{"formula": "monoclinic ZrO2", "case": "zirconium-site lithium (LiZr), total magnetic moment 1 μB for q = 0 and 0 μB for q = -1", "xc": "DFT-HSE06", "remark": "such barriers missed their lab check, and real ones can be far lower", "classical activation energy for electron capture at charge 0, from the CC diagram [eV]": 0.88, "ΔE_b for e⁻ capture (Marcus), initial charge state 0 [eV]": 0.78}
{"formula": "a 2-atom Cu cluster on α-cristobalite SiO2(101) with 4.9 NH2 per nm²", "case": "lowest heaped or upright form", "xc": "r²SCAN+rVV10", "remark": "the surface is metastable, as it has a lower form", "d_min(Cu-Cu) in the cluster [angstrom]": 2.26, "shortest adsorbate–N(surface) distance [angstrom]": 2.05, "q_B(cluster) [e]": -0.09, "Hirshfeld-partitioned net spin moment on the supported cluster [μ_B]": 0.0, "cluster adhesion energy referenced to the unrelaxed gas-phase cluster in its supported shape (positive means bound) [eV]": 1.70}
{"formula": "Al", "sg": "Fm-3m", "case": "N_i–N_i defect pair, 108-atom host supercell", "xc": "RPBE on rescaled r²SCAN geometries", "remark": "not checked against measurements; takes r2SCAN's k-mesh correction, which is too large for this functional; the interaction reaches far, so further shells and periodic images may matter; only an order of magnitude, with no vibrational entropy", "equilibrium log₁₀[c_pair/(c_1 c_2)] in dilute solution at 100 °C (c_1 and c_2 for unpaired atoms, all concentrations per host atom)": 4.7, "equilibrium log₁₀[c_pair/(c_1 c_2)] in dilute solution at 400 °C (c_1 and c_2 for unpaired atoms, all concentrations per host atom)": 2.8}
{"formula": "a-In-Ga-O (cation ratio In:Ga = 1:2)", "case": "In atom (with a share of the trapped electrons; neighbours O at 2.21, 2.28, 2.32 and 2.48 Å; nearest metal Ga at 2.95 Å; 1.77 Å from the defect) at an O vacancy (charge 0; the missing O was bonded to 2 In and 2 Ga; nearest metals Ga at 1.8 Å, In at 1.8 Å, Ga at 2.2 Å, In at 2.8 Å and Ga at 3.5 Å)", "xc": "LAK ΔSCF on r²SCAN geometries", "remark": "not checked against measurements; a learned potential made the glass; includes a lasting rearrangement of the glass", "ΔBE(In 3d) relative to the In mean in the defect-free film [eV]": -0.71}
{"formula": "aqueous cleavage of the Si-O bond of Si(CH3)3-OSi(OH)3 (a cluster model of a silylated oxide or low-k film) by NH3", "case": "reactants plus 3 explicit H2O, etchant conc. 1 M, direct non-adduct route", "xc": "LC-ωPBE-D3(BJ)/SMD//B3LYP-D4", "remark": "this method missed its lab check", "activation free energy at 25 °C (largest rise from the reactants or any earlier minimum) [kJ/mol]": 108.6, "log10 of the per-bond transition state theory rate in s⁻¹ at 25 °C in 1 M etchant": -6.2}
{"formula": "vapor-phase conversion of Co(CO)2(NO) into Co(C2H5)I(CO)2(NO) via CH3CH2I oxidative addition", "xc": "PBE0-D3(BJ)//ωB97X-D3(BJ)", "remark": "the same calculation in ωB97M-V missed its lab check on transition metals' reaction enthalpies; spin-contaminated; the path may end in a higher isomer of the product", "enthalpy change from reactants to products at 298 K [kJ/mol]": -46.2}
{"formula": "InN", "sg": "P63mc", "case": "basal-plane full screw dislocation, Burgers vector 1/3⟨11-20⟩, line along ⟨11-20⟩, core structure: shuffle set, in the middle of a six-membered ring, dipole array with cores 17 Å apart", "xc": "DFT-r2SCAN", "remark": "the same calculation in HSE06 missed its lab check; the cell has little or no gap, so it may not be converged; bands overlap or are partly filled", "highest occupied electronic state referenced to the bulk valence band edge (bulk E_g = 0.08 eV) [eV]": 0.11, "lowest empty electronic level referenced to the bulk E_v (E_g,bulk = 0.08 eV) [eV]": 0.09}
{"formula": "the reaction MoO2Br2* + B* → MoO2Br* + BBr* on Mo(110)", "xc": "harmonic transition-state theory on rev-vdW-DF2", "remark": "this method missed its lab check on barriers", "base-10 logarithm of the per-site forward rate constant in s⁻¹ at 200 °C and unit coverages": 1.8, "base-10 logarithm of the per-site forward rate constant in s⁻¹ at 300 °C and unit coverages": 3.7, "base-10 logarithm of the per-site forward rate constant in s⁻¹ at 400 °C and unit coverages": 5.1, "lg(k_rev/s⁻¹) at 300 °C, site-normalised, unit coverages": 9.1}
{"formula": "AlN(10-10) with NH2 on every surface Al and H on every surface N, one per atom", "case": "reaction N-AlMe(OiPr)* + NH3 → N-Al(NH2)(OiPr)* + CH4 (co-reactant's ligand exchange; following N-H* + AlMe2(OiPr) → N-AlMe(OiPr)* + CH4; the grafted Al is bonded to one N and one NH2 of the surface), 0.93 nm² surface cell", "xc": "ωB97M-V//r²SCAN+rVV10", "remark": "r2SCAN+rVV10 missed its lab check on barriers; a lower path may exist", "E_a from the adsorbed state [eV]": 2.33, "relative energy of the transition state (zero = separated reactants) [eV]": 1.93, "reverse activation energy from the adsorbed products [eV]": 2.43}
{"formula": "hydroxylated α-Al2O3(0001), with 15.3 bridging OH per nm²", "case": "Br atom (bonded to B; accepting 2 H bonds from O; one of 3 alike) of intact adsorbed BBr3, coverage 0.73 per nm²", "xc": "PBEsol ΔSCF on r²SCAN+rVV10 geometries", "remark": "its lab check passed, but had no case like this; a bond of the surface opens", "Br 3d5/2 core-level binding energy (CLBE, from the surface's pre-adsorption vacuum level, aligned to one measured peak) [eV]": 73.60}
{"formula": "CH3I adsorbed on Al/Rh-terminated RhAl(110)", "xc": "r²SCAN+rVV10//rev-vdW-DF2", "remark": "the same calculation in rev-vdW-DF2 missed its lab check on binding energies", "harmonic free energy of adsorption at 10 Pa and 200 °C [eV]": 0.08, "harmonic free energy of adsorption at 10 Pa and 300 °C [eV]": 0.30, "harmonic free energy of adsorption at 10 Pa and 400 °C [eV]": 0.52}
{"formula": "OH adsorbed at the bare (101) facet of anatase-phase TiO2", "case": "molecular adsorption, coverage 0.86 nm⁻²", "xc": "r²SCAN+rVV10", "Q_Bader(adsorbate), net [e]": -0.16, "VL shift upon adsorption [eV]": -0.22, "size of the Hirshfeld-partitioned spin moment on the adsorbed species [μ_B]": 0.69}
{"formula": "a-In-Ga-O (cation ratio In:Ga = 3:1)", "case": "O atom (bonded to 2 In and 2 Ga at 1.88 to 2.44 Å), defect-free quenched configuration #1", "xc": "HSE06 on r²SCAN geometries", "remark": "such values missed their lab check; a learned potential made the glass", "C_Q (e²qQ/h) of ¹⁷O [MHz]": -2.42}
{"formula": "amorphous InGaZnO4", "case": "In atom (with a share of the trapped electrons; neighbours O at 2.16, 2.16, 2.21 and 2.29 Å; nearest metal Zn at 2.79 Å; 1.71 Å from the defect) at an O vacancy (charge 0; the missing O was bonded to 1 In and 3 Zn; nearest metals Zn at 1.6 Å, In at 1.7 Å, Zn at 1.8 Å, Zn at 2.8 Å and Zn at 3.3 Å)", "xc": "LAK on r²SCAN geometries", "remark": "such values missed their lab check, which had only other elements; a learned potential made the glass; includes a lasting rearrangement of the glass", "nuclear quadrupole interaction constant C_Q(¹¹⁵In) [MHz]": -154, "quadrupolar asymmetry parameter η_Q": 0.58}
{"formula": "HfO2 in the polar orthorhombic Pca2_1 structure with La replacing 12.5% and Ti replacing 6.25% of the cations, charge-balanced by vacancies on 3.12% of the O sites", "case": "stress-free boundary conditions, one quasirandom Hf26La4Ti2O62 simulation cell, whole-cell polarization switching that swaps polar and spacer layers", "xc": "DFT (LDA)", "remark": "the same calculation in r2SCAN+rVV10 missed its lab check; the polar phase is strongly distorted; probably an upper bound; real films switch at far lower fields", "homogeneous-switching coercive field from the path's steepest slope, forward [MV/cm]": 7.7, "intrinsic coercive field from the maximum slope of the switching path, backward [MV/cm]": 3.2}
{"formula": "clean RuAl(110)", "case": "C atom (bonded to 2 H, C and Ga) of intact adsorbed GaEt3, 1.00 nm⁻² coverage", "xc": "RPBE ΔSCF on r²SCAN+rVV10 geometries", "remark": "not checked against measurements; partly dissociated, with a bond stretched by over 18%; at best metastable, as a reacted form is lower", "core-level C 1s binding-energy shift (relative to C bonded to 2 H, C and Ga in gaseous GaEt3, after adding the adsorbate-free surface's work function) [eV]": -1.12}
{"formula": "wurtzite Al0.75Sc0.25N with In on 12.5% of the cation sites", "case": "stress-free, one quasi-random Al30Sc12In6N48 cell, single domain", "xc": "DFT-r2SCAN", "remark": "the same calculation in r2SCAN+rVV10 missed its lab check", "piezoelectric modulus d33 [pm/V]": 12.9, "piezoelectric modulus d31 [pm/V]": -5.0, "piezoelectric modulus d15 [pm/V]": -3.1, "thin-film piezoelectric coefficient d33,f along c, substrate-clamped [pm/V]": 7.90}
{"formula": "O-site N dopant in amorphous InGaZnO (In/Ga/Zn = 4/2/3)", "xc": "DFT-r2SCAN", "remark": "a learned potential made the glass; not checked against measurements, and a related check on crystals missed; a single hole may be bound too weakly", "standard deviation over sites of the effective correlation energy U [eV]": 0.42}
{"formula": "Si", "sg": "Fd-3m", "case": "ordered alloy with antimony at a site fraction x = 1/16 on the silicon sublattice, electrically neutral F-43m cell of Si15Sb, shear loading along [11-2] on (111), fully relaxed apart from the imposed shear", "xc": "DFT-r2SCAN", "strain normal to the shear plane at 1.4% shear strain [%]": 0.0, "strain normal to the shear plane at 3.5% shear strain [%]": 0.1, "strain normal to the shear plane at 7% shear strain [%]": 0.3, "strain normal to the shear plane at 10.5% shear strain [%]": 0.6, "strain normal to the shear plane at 14% shear strain [%]": 0.7, "strain normal to the shear plane at 17.5% shear strain [%]": 0.8}
{"formula": "regular Zn-O bond near the a-Al2O3/a-InGa3Zn2O8 interface", "case": "0.5 Å into the amorphous InGa3Zn2O8 from interface 2, total charge 0, reaction: among the atoms of Zn-O + H2O, a step that breaks O-Al, Al-O and O-H and forms In-O, O-Al and O-H", "xc": "DFT-HSE06", "remark": "one path at one site in one model; a more direct path may be much lower; not checked against measurements", "forward activation energy [eV]": 0.53, "activation energy of the reverse reaction [eV]": 0.28}
{"formula": "lone Co atom on free-standing graphene with a single C vacancy, strained by +2% biaxially", "xc": "r²SCAN+rVV10", "remark": "not checked against measurements; leaving the opening costs more", "through-plane migration barrier across the sheet from the landing site [eV]": 2.05}
{"formula": "a free-standing (001) film of 6 cation layers cut from monoclinic (P21/c) HfO2", "case": "with 1 × (O replaced by 2 F) on each face per 26 Å² cell", "xc": "one-shot HSE06 on r²SCAN+rVV10 orbitals and geometries", "remark": "not checked against measurements; the k-mesh can miss a band edge", "E_ea relative to the bulk conduction-band edge (mean of both sides) [eV]": 2.67}
{"formula": "tetragonal (P42/nmc) ZrO2 with Al on 6.25% of the cation sites and compensating vacancies on 1.56% of the O sites", "case": "clamped to the polar phase's (111) plane at +3% biaxial strain, in its own lowest orientation, one quasi-random Zr30Al2O63 cell", "xc": "DFT-r2SCAN", "remark": "not checked against measurements; the tetragonal cell is distorted, and is tetragonal only on average", "⟨ε_∞⟩": 4.86}
{"formula": "appearance of I⁺ from gaseous SiBr3I under electron impact (co-products: SiBr3 + 2 e⁻)", "xc": "CCSD(T)//ωB97X-D3(BJ)", "remark": "not checked against measurements", "0 K thermochemical threshold energy [eV]": 13.18}